DFT results

* amorphous ZrO2, reaction Zr-O + H2 → Zr-H + H-O of one molecule with one Zr-O bond, at one 2.13 Å bond picked as typical, with the attacked Zr bonded to 6 O, and the leaving O to 3 Zr at angles of 110° and 143° to the bond, with the molecule beside it, before it reacts: r2SCAN+rVV10 (remark: a learned potential made the glass; other bonds change too) r(Zr_attacked–O_leaving) 2.16 angstrom, distance between the attacked Zr and the attacking H of the molecule 2.24 angstrom, internuclear distance r between the attacking and transferred H atoms of the molecule 0.76 angstrom, distance between the leaving-group oxygen and the transferring hydrogen 2.42 angstrom